crystal  space group  system  method  result
tetragonal InAuP₂  P4̄m2  on the lattice of InGaP2  DFT-PBE  lowest zone-center optical phonon frequency (negative if imaginary) 55.99 1/cm
antifluorite Li₂Te  -  -  DFT-PBE  lowest zone-center optical phonon frequency (negative if imaginary) 243.3 1/cm; mean high-frequency relative permittivity 4.969; directionally averaged long-wavelength refractive index 2.229; birefringence Δn (ne − no) 0.000
orthorhombic TaHf₂NbC₄  Pmmm  -  DFT-PBEsol  lowest zone-center optical phonon frequency (negative if imaginary) -312.6 1/cm
monoclinic MgSiO₃  C2/m  -1.5% biaxial strain in the (100) plane  rigid-ion Morse (force field)  lowest zone-center optical phonon frequency (negative if imaginary) 140.1 1/cm
orthorhombic HfTi₂VSi₄  Pmm2  -  MACE-MPA-0 (machine-learned potential)  lowest zone-center optical phonon frequency (negative if imaginary) 20.69 1/cm
trigonal Cd₂STe  P3m1  -  DFT-PBE  lowest zone-center optical phonon frequency (negative if imaginary) 30.52 1/cm
orthorhombic In₂TeS  Ima2  -  DFT-PBEsol  lowest zone-center optical phonon frequency (negative if imaginary) -39.61 1/cm
ZrTe₂I₂  -  two-dimensional crystal  PET-OMat-S (machine-learned potential)  lowest zone-center optical phonon frequency (negative if imaginary) 38.42 1/cm